First-principles data

compound & space group & system & functional & remark & result \\
\hline
Ag2O3 & Fdd2 & (110) surface, 8.1 Å film & PET-MAD-S 1.6 (machine-learned potential) & - & surface energy 0.82 J/m2 \\
Zr4SnSe5Te5 & P3m1, no. 156 & S_Se (site 5 of 5), 1 in every 20 substituted & rVV10 & - & density of states within about 0.4 eV of the Fermi level 0.319 states/eV per atom \\
(10-10) Al2GaB3N6 surface & P31m, no. 157 & thickness t = 4.3 Å & r2SCAN & - & ionization potential 5.16 eV \\
Ti3Cu4 & I4/mmm, no. 139 & Bi_Ti (10-fold site), 1 in every 15 substituted & MACE-MPA-0 (machine-learned potential) & - & substitution energy 1.82 eV \\
CeAu4Zn2 & I4/mmm & (100) surface, 3.5 Å film & HSE06 & - & density of states within about 0.2 eV of the Fermi level 0.265 states/eV per atom; spin polarisation near the Fermi level 9.01 %; largest spin moment on one atom 1.039 μB \\
Rb2NaHgF6 & I4/m, no. 87 & - & PBEsol & - & elastic constant C33 48.14 GPa; elastic constant C44 9.02 GPa; Poisson's ratio (Hill average) 0.399; longitudinal speed of sound in a polycrystal 3.117 km/s; transverse speed of sound in a polycrystal 1.277 km/s; elastic Debye temperature 167.4 K \\
Sc5SbTe4 & I4/m, no. 87 & neutral v_Te, supercell size: 30 atoms, reference: pure elements & HSE06 & doubtful: it includes the strain energy of another functional's geometry & formation energy 2.49 eV \\
Sc10Sb5As3Se2 & Pm & - & r²SCAN+SOC & - & density of states within about 0.4 eV of the Fermi level 0.302 states/eV per atom \\